Computed values

LDA run on orthorhombic YSc2In2N5 in Imm2, +1% biaxial strain in the (001) plane (remark: doubtful) finished: mh* (harmonic average over directions) = 0.370 m0
PBE run on orthorhombic SnSi2O6 in C222, at 2.5 GPa (remark: doubtful) finished: mh* (harmonic average over directions) = 1.835 m0
PBEsol run on monoclinic KH2PO3Te in Cm, +1.2% uniaxial strain along [010] (remark: doubtful) finished: mh* (harmonic average over directions) = 1.544 m0
PBEsol run on trigonal InGa2Al3N6 in P3m1, -2% uniaxial strain along [0001] finished: mh* (harmonic average over directions) = 0.792 m0, total energy per atom referenced to zero strain = 4.578 meV/atom, uniaxial stress (tension positive) = -6.123 GPa
PBE+D3 run on Al2AsSb in P3m1 finished: mh* (harmonic average over directions) = 0.219 m0, Hill shear modulus = 33.77 GPa, Hill Young's modulus EH = 85.07 GPa, c11 = 107.2 GPa, c12 = 38.46 GPa
LDA run on orthorhombic AlB3N2As2 in Pmm2, at 4 GPa (remark: doubtful: the gap is so narrow that the bands may be inverted) finished: mh* (harmonic average over directions) = 0.379 m0
r2SCAN run on monoclinic Hf3Ge2SiN8 in Pm (remark: doubtful) finished: mh* (harmonic average over directions) = 1.479 m0
PBEsol run on monoclinic GeSi3O8 in C2/m, +1% biaxial strain in the (100) plane finished: mh* (harmonic average over directions) = 1.245 m0, total energy per atom referenced to zero strain = 2.551 meV/atom, mean biaxial stress (tension positive) = 5.299 GPa
LDA run on GeS2 in P6222 finished: mh* (harmonic average over directions) = 1.085 m0
GLLB-SC run on cubic perovskite RbPbBr3 finished: mh* (harmonic average over directions) = 0.193 m0
PBE run on rhombohedral GaAl3PAs3 in R3m, -1% biaxial strain in the (0001) plane finished: mh* (harmonic average over directions) = 0.209 m0, total energy per atom referenced to zero strain = 2.382 meV/atom, mean biaxial stress (tension positive) = -1.649 GPa
PBE run on trigonal ScInAlN3 in P3m1, -0.75% biaxial strain in the (10-10) plane finished: mh* (harmonic average over directions) = 0.694 m0
LDA run on triclinic WMoTeSe3 in P1 finished: mh* (harmonic average over directions) = 1.084 m0
LDA run on LiNbO3-type LiTaO3, +1% uniaxial strain along [11-20] (remark: doubtful) finished: mh* (harmonic average over directions) = 2.224 m0
PBE run on monoclinic Sc3InN4 in C2/m, -1% biaxial strain in the (001) plane finished: mh* (harmonic average over directions) = 0.604 m0, total energy per atom referenced to zero strain = 3.083 meV/atom, mean biaxial stress (tension positive) = -4.031 GPa
PBE+D3 run on PbZnTe2 in P3m1 finished: mh* (harmonic average over directions) = 0.446 m0
r2SCAN run on tetragonal CsSb4F13 in I-4 finished: mh* (harmonic average over directions) = 6.710 m0
PBE+D3(BJ)+U run on orthorhombic Sn2ZnO3 in Cmm2 finished: mh* (harmonic average over directions) = 0.395 m0
PBEsol run on orthorhombic HfZr3O8 in Pmmm finished: mh* (harmonic average over directions) = 1.947 m0
r2SCAN run on thenardite (Na2SO4) in Fddd, +1.5% biaxial strain in the (001) plane (remark: doubtful) finished: mh* (harmonic average over directions) = 4.789 m0
PBE+D4 run on monoclinic CuAlCl4 in P2/m, +2.4% uniaxial strain along [100] (remark: doubtful) finished: mh* (harmonic average over directions) = 4.570 m0
mBJ run on orthorhombic Sn2GeSiO8 in Pmmm finished: mh* (harmonic average over directions) = 2.149 m0
PBE run on orthorhombic GeSn3O8 in Pmmm finished: mh* (harmonic average over directions) = 1.596 m0
GLLB-SC run on H2SeO3 in P1, at 2 GPa (remark: doubtful) finished: mh* (harmonic average over directions) = 2.508 m0